First-principles data

According to DFT-r2SCAN, AgAsSeS (space group Cc) has a crystallographic density D_x of 5.35 g/cm³, an E_compound − E_competing phases of 23 meV atom⁻¹ and an atomization energy per atom of 2.95 eV/atom.